{"formula": "KHf₂Sb₂O", "sg": "P4/mbm", "xc": "DFT-r2SCAN", "mass density [g cm⁻³]": 6.94, "E_compound − E_competing phases [meV per atom]": 41, "cohesive energy (E_coh) [eV atom⁻¹]": 4.96, "density of states at the Fermi level [per eV per atom]": 0.42}
{"formula": "germanium disulfide (GeS₂)", "sg": "P3̄m1", "observed": "GeS2 (phase not stated): density 2.94 g/cm³ (287 K), cohesive energy 3.63 eV per atom (heats of formation)", "xc": "DFT-r2SCAN", "mass density [g cm⁻³]": 3.64, "E_compound − E_competing phases [meV per atom]": 140, "cohesive energy (E_coh) [eV atom⁻¹]": 3.50}